| Compound | Case | Functional | Remark | Bader charge of the attacked S [e] | Bader charge of the leaving S [e] | Bader charge of the molecule's Cl [e] | Bader charge of the transferred H [e] |
|---|---|---|---|---|---|---|---|
| amorphous GeS2 | reaction S-S + HCl → S-Cl + H-S of one molecule with one S-S bond, at one 2.06 Å bond picked as typical, with the attacked S bonded to 1 S and 1 Ge, and the leaving S to 1 S and 1 Ge at an angle of 95° to the bond, at the transition state | r2SCAN+rVV10 | a learned potential made the glass; other bonds change too; the highest of 2 saddles | 0.02 | -0.62 | -0.29 | 0.20 |